Compound	Symmetry	Case	Theory	Remark	Result
BaLaAgS3 (010)	P21/m	t_film = 8.5 Å	HSE06	-	ionization potential (IP) 5.17 eV
MgBeSe2 (110)	I-42d	t_film = 6.0 Å	r2SCAN	-	surface energy 0.54 J/m2
Tl2VF6	Fm-3m	-	r2SCAN	-	V/N 17.0 A^3/atom
mercuric sulfide (110)	P42/mnm	t_film = 12.7 Å	r2SCAN	-	electron affinity χ 5.13 eV
Ca3La3Sn4	Amm2	-	HSE06	-	DOS near EF (about ±0.4 eV) 0.453 states/eV per atom
Zn5In2Te8	I-4m2	-	PET-OMAD-S+D3(BJ) (machine-learned potential)	-	C44 27.88 GPa; max. Γ phonon freq. (computed cell) 218.8 1/cm; Poisson's ratio νH in the Hill approximation 0.293; vL (polycrystal) 3.387 km s⁻¹; polycrystalline transverse sound velocity 1.831 km s⁻¹; θD from the mean sound velocity 198.3 K
Zr3Ta2AlC2 (11-20)	P3m1	t_film = 7.9 Å	MGGAC	-	vacuum work function 3.27 eV
tetratantalum hafnium pentacarbide (001)	I4/mmm	t_film = 11.2 Å	PBEsol	-	vacuum work function 3.70 eV
ZrAu2Al (110)	Fm-3m	t_film = 9.3 Å	HSE06	-	vacuum work function 4.54 eV
YSc3In2N6	P-3m1	-	r2SCANh	-	calculated maximum gap around the Fermi energy 1.954 eV; calculated E_LUMO − E_HOMO 1.954 eV
YFeCo3B	P6/mmm	Al substituting for B, 1 in 6	r2SCAN	-	energy of substitution 1.53 eV
VSiSb (100)	P4/nmm	t_film = 8.8 Å	PBEsol+DMFT	-	largest long-lived d-shell local moment in the paramagnetic state 1.653 μ_B; largest instantaneous d-shell magnetic moment 2.470 μ_B
Ga3B5N4As4	Cm	neutral antisite As on the B sublattice (site 1 of 5), periodic cell with 32 atoms	HSE06	-	DOS near EF (about ±0.4 eV) 0.062 states/eV per atom
Ti5Ni3	Im-3m	-	LDA	-	formation energy -0.26 eV/atom
Cr2NiB2	P4/mbm	N substituting for B, 1 in 16	r2SCAN	-	DOS near EF (about ±0.4 eV) 0.712 states/eV per atom
CoCuAl3 (11-20)	R3m	t_film = 4.1 Å	r2SCAN	-	calculated energy gap 0.00 eV
Rh3Cu	R-3m	(11-20) surface, 4.0 Å film	r2SCAN	-	vacuum work function 4.23 eV
LaPt3Al2	P6/mmm	Sn atom occupying an Al lattice site, 1-in-12 replacement	r2SCAN+SOC	-	DOS near EF (about ±0.4 eV) 0.361 states/eV per atom
Ba2MgAu (110)	P4/mmm	t_film = 11.4 Å	r2SCAN	-	nearest-neighbor distance averaged over all atoms 3.397 Å; vertical distance between the film's topmost and bottommost nuclei 8.887 Å; shortest interatomic contact 3.267 Å
Ba2InO3F (100)	P4/nmm	t_film = 10.4 Å	HSE06	-	calculated minimum direct energy gap 3.196 eV
ordered Rb0.2K0.8F (100)	C2/m	t_film = 11.0 Å	HSE06	-	calculated minimum direct energy gap 5.568 eV
Al3N2As	P63mc	Mg substituting for Al (next to 4 N), 1 in 24	vdW-DF3-opt2	doubtful: it includes the strain energy of another functional's geometry	energy of substitution -0.85 eV
Pd2MgAl	P4/mmm	-	PET-OMAD-S (machine-learned potential)	doubtful: the cell and its end members may not have kept one structure	PdAl–PdMg mixing energy (Pm-3m endmembers as reference) -21.36 meV atom⁻¹
CaLa4Y	P4/mmm	-	PBEsol	without LO-TO splitting	highest optical phonon frequency at Γ 135 1/cm